First-principles data

r2SCAN with HSE06 band edges predicts that Zn vacancy in BaZnF4 [Cmc21] (in the growth that favours it most) (remark: further charges may be stable) has a ΔEf(q = -1) with the Fermi energy at the VBM of 3.02 eV and a ΔEf(q = -2) with the Fermi energy at the VBM of 5.31 eV.
r2SCAN with HSE06 band edges gives interstitial Li in Ba(ClO3)2·H2O [C2/c] (in equilibrium with the phases into which the crystal would decompose) (remark: further charges may be stable) a ΔEf(q = +1) with the Fermi energy at the VBM of -2.11 eV.
PBE0 predicts that the Nb_Hf-N_i complex in monoclinic HfO2 (remark: Nb_Hf–N_i(-2) can rearrange into a lower defect; Nb_Hf–N_i can rearrange into a lower defect) has an E(0/2-) - E_VBM of 3.80 eV.
r2SCAN+U+rVV10 predicts that Li2CeMnCl8 [P2/m] has a Ce magnetic moment of 0.09 Bohr magnetons and a Mn magnetic moment of 4.39 Bohr magnetons.